Simulation summary

| crystal | system | theory | shortest bond from adsorbate O to surface Pt [Å] | shortest bond from adsorbate C to surface Pt [Å] | longest C-C bond length within the adsorbate [Å] | longest C-O bond length within the adsorbate [Å] |
|---|---|---|---|---|---|---|
| acac adsorbed on Pt(111) | acac: acetylacetonate | rev-vdW-DF2 | 2.07 | 2.09 | 1.54 | 1.34 |